1. Zr2Si (P-62m): PET-MAD-S 1.6 (machine-learned potential) shear modulus (Hill average) 58.44 GPa, Young's modulus (Hill average) 149.4 GPa, elastic constant C11 190.1 GPa, elastic constant C12 71.95 GPa, elastic constant C13 85.90 GPa, elastic constant C33 147.8 GPa
2. Cs₃KAg₂Sb₂ (Pm, no. 6): PBEsol shear modulus (Hill average) 6.59 GPa, Young's modulus (Hill average) 17.42 GPa, Poisson's ratio (Hill average) 0.321, longitudinal speed of sound in a polycrystal 2.275 km/s, transverse speed of sound in a polycrystal 1.168 km/s, elastic Debye temperature 115.3 K